Calculated properties

Compound  Symmetry  Theory  Fermi level at 300 K, above the valence-band top [eV]  Log10 of the free holes per cm³ at 300 K  Log10 of the dissolved acceptor atoms per cm³
TiSnO4  Cmmm  py-sc-fermi, on r2SCAN's energies with HSE06's band edges  0.99  3.1  18.7